Compound	Case	Theory	Remark	AIM charge q(N) of that atom [e]
N on O's site in amorphous In-Zn oxide (In:Zn = 5:1)	charge 0, with N bonded to In at 2.09 Å, In at 2.13 Å, In at 2.13 Å	r2SCAN meta-GGA	a learned potential made the glass	-1.12